Computed values

| crystal | space group | system | theory | remark | result | expt. |
|---|---|---|---|---|---|---|
| orthorhombic AlSc5ZrAs2 | Amm2 | - | PET-MAD-S 1.6 (machine-learned potential) | - | heat of formation -0.8 eV per atom | - |
| tetragonal dimanganese boride (Mn2B) | I4/mcm | uniaxially strained by +3% along [100] | r2SCAN meta-GGA | - | unit cell dimension c 4.036 Å; mass per unit volume 7.715 g/cm³; average nearest-neighbour interatomic distance 2.105 Å; shortest bond length from B to its first coordination sphere 2.018 Å; longest B bond length in the first coordination shell 2.177 Å; avg. transverse strain εT -0.876 % | unstrained Mn2B (CuAl2 type, I4/mcm): a = 5.148, c = 4.208 Å (X-ray diffraction), density = 7.2 g/cm³ (directly measured, not X-ray, direct density measurement) |
| rhombohedral ScSiS3 | R-3 | lattice parameters set to ScSiSe3 values | HSE06+D3 | - | theoretical band-gap energy 2.2 eV | - |
| tetragonal ZnAg2SiS4 | I-4 | -3% (001) biaxial strain | r2SCANh | - | theoretical band-gap energy 2.8 eV | unstrained ZnAg2SiS4 (monoclinic, Pc): band gap = 3.28 eV (direct) |
| rhombohedral SnGeSc4S8 | R3m | - | DFT-LDA | - | electron effective mass m* 0.86 m₀ | - |
| orthorhombic Hg2ZnSSe2 | Cmc21 | - | PET-MAD-S 1.6 (machine-learned potential) | without LO-TO splitting | top zone-centre optical mode 297 cm⁻¹ | - |
| rhombohedral InNa5F8 | R-3m | relaxed from C2/m | HSE06 hybrid DFT | - | theoretical min. direct gap 6.710 eV; median optical transition energy 16.00 eV; total energy with respect to the R-3m structure 0.04 meV atom⁻¹ | - |
| triclinic Si4CSn2Ge | P1 | Cm site ordering, fraction of unlike pairs = 67% | HISS | - | density of states N(E) averaged over approximately EF ± 0.4 eV 0.125 states/eV per atom | - |